First-principles data

## Ga7AlN8 (space group P3m1), +2% biaxial strain in the (0001) plane
PBEsol+D3(BJ) results
calculated VBM–CBM gap: 1.95 eV

## rhombohedral LiKO8I2 (space group R-3m, no. 166), at 5 GPa
PBEsol results
a-axis length: 5.524 Å
unit-cell parameter c: 18.69 Å
ρ: 4.315 g/cm^3
mean NN distance: 1.880 Å
shortest Li–X distance (X in the first shell): 2.252 Å
longest Li–neighbour distance in the first coordination sphere: 2.252 Å